{"formula": "gaseous Ge(OH)4⁺", "case": "doublet, cation of: tetrahydroxygermane", "xc": "ωB97X-D3(BJ)", "shortest central atom–ligand distance d(Ge–O) [angstrom]": 1.707, "longest centre–ligand distance r_max(Ge–O) [angstrom]": 1.828, "smallest oxygen–germanium–oxygen angle [°]": 75, "max. bond angle O-Ge-O [°]": 119}